DFT results

LAK on r2SCAN geometries run on amorphous InGaZnO4 of low density (5.53 g/cm³), Zn atom (bonded to 4 O at 1.88 to 2.20 Å), defect-free, quenched sample 2 (remark: such values missed their lab check; a learned potential made the glass) finished: quadrupole coupling C_Q of ⁶⁷Zn = 29.1 MHz
HSE06 run on silicon, complex formed by substitutional selenium and a lattice vacancy, spin-polarized, total moment 2 μB at charge state 0 and 1 μB at charge state -1 (remark: the spin is unsure) finished: transition level above valence band (0/-1) = 1.03 eV, transition level below conduction band (0/-1) = 0.11 eV
ωB97X-D3(BJ) run on gaseous EtNH2, name: ethylamine finished: Hirshfeld charge on the CH3 group = -0.01 e, Hirshfeld charge on the CH2 group = 0.05 e, Hirshfeld charge on the NH2 group = -0.04 e
r2SCAN+rVV10 run on unsupported (0001) nanosheet of 3 cation layers taken from the wurtzite polymorph of AlN (P6_3mc), 2×2 periodicity, ion pairs adsorbed at 3 per 33 Å², OH⁻ on the positive side and H⁺ on the negative side (remark: not checked against measurements) finished: spacing between cation layers 1 and 2 (counted from the polarization's positive face) = 2.700 Å, spacing between cation layers 2 and 3 (counted from the polarization's positive face) = 2.491 Å
r2SCAN+rVV10 run on tetragonal (P42/nmc) ZrO2 with Ni on 6.25% of the cation sites and compensating vacancies on 3.12% of the O sites, stress-free, one quasi-random Zr30Ni2O62 cell finished: effective coordination number of Ni = 4.9, mean bond length of Ni = 2.043 Å, effective coordination number of Zr = 6.7, mean bond length of Zr = 2.149 Å, effective coordination number of O = 3.4, mean bond length of O = 2.144 Å
r2SCAN-D4//ωB97X-D3(BJ) run on gas-phase formation of MoO2(CH3O)Br and HBr from MoO2Br2 and CH3OH by protonolysis (remark: the same calculation in ωB97M-V missed its lab check on activation energies) finished: activation enthalpy at 298 K (from separated reactants, singlet path) = 20.5 kJ/mol
LAK on r2SCAN geometries run on amorphous indium gallium zinc oxide with an atomic ratio of In:Ga:Zn = 2:1:1, defects: none (remark: such values missed their lab check, which had only other elements; a learned potential made the glass) finished: mean size of the quadrupole coupling C_Q of ¹¹⁵In (mean over 7 quenched samples) = 197 MHz, mean size of the quadrupole coupling C_Q of ¹¹⁵In (lowest of 7 quenched samples) = 182 MHz, mean size of the quadrupole coupling C_Q of ¹¹⁵In (highest of 7 quenched samples) = 207 MHz, scatter (1σ) of the mean size of the quadrupole coupling C_Q of ¹¹⁵In (over 7 quenched samples) = 8 MHz
optB88-vdW//rev-vdW-DF2 run on N2(ads) on CoSi2(111) with Si termination (remark: the same calculation in rev-vdW-DF2 missed its lab check) finished: adsorption energy (negative if bound) = -0.13 eV, formation energy (against NH3(g) and H2(g)) = 1.42 eV